{"compound": "InSiO3", "space_group": "P-31m", "method": "r2SCAN", "static dielectric constant ε0": 7.5}
{"compound": "Sr2AsCl", "space_group": "R-3m, #166", "system": "+3% biaxial strain parallel to (0001)", "method": "PBEsol", "static dielectric constant ε0": 16.5}
{"compound": "LaNbO4", "space_group": "Cmc21, #36", "expt.": "LaNbO4 (C2/c): static permittivity = 20 (ceramic, microwave frequency)", "method": "PBEsol", "static dielectric constant ε0": 114.3}
{"compound": "ZnIn2TiO6", "space_group": "R3, #146", "method": "r2SCAN", "static dielectric constant ε0": 20.3}
{"compound": "MgGeP2O8", "space_group": "C2/m, #12", "method": "PBEsol", "static dielectric constant ε0": 9.1}
{"compound": "AlInSi2O7", "space_group": "C2", "method": "r2SCAN", "static dielectric constant ε0": 14.4}
{"compound": "BaSrLu2Se6", "space_group": "Cm", "system": "on the lattice of BaSrSc2Se6", "method": "r2SCAN", "static dielectric constant ε0": 12.8}
{"compound": "InAlP2", "space_group": "P-4m2", "system": "+3% biaxial strain in the (100) plane", "method": "r2SCAN", "static dielectric constant ε0": 11.5}
{"compound": "Mg3Zn4S7", "space_group": "R3m, #160", "method": "r2SCAN", "static dielectric constant ε0": 7.6}
{"compound": "Ga5Sc3N8", "space_group": "P3m1", "method": "r2SCAN", "static dielectric constant ε0": 11.4}
{"compound": "LuSb2O4Cl", "space_group": "P4/mmm, #123", "system": "+0.8% biaxial strain parallel to (100)", "method": "PBEsol", "static dielectric constant ε0": 36.6}
{"compound": "SiGeN2O", "space_group": "P1, #1", "method": "r2SCAN", "static dielectric constant ε0": 7.0}
{"compound": "Ge2SO3", "space_group": "P21, #4", "method": "PBEsol", "static dielectric constant ε0": 7.0}
{"compound": "ordered Al1.5Ga0.5O3", "space_group": "Pc, #7", "system": "uniaxial strain ∥ [010]: +1%", "method": "r2SCAN", "static dielectric constant ε0": 12.8}
{"compound": "two-layer pseudowollastonite (CaSiO3)", "space_group": "C2/c, #15", "system": "-1% biaxial strain parallel to (001)", "expt.": "unstrained CaSiO3 (α, C2/c): static permittivity = 6.82 (ceramic, microwave frequency)", "method": "PBEsol", "static dielectric constant ε0": 10.0}
{"compound": "In3GaAl2P2As4", "space_group": "P1, #1", "method": "r2SCAN", "remark": "doubtful", "static dielectric constant ε0": 12.4}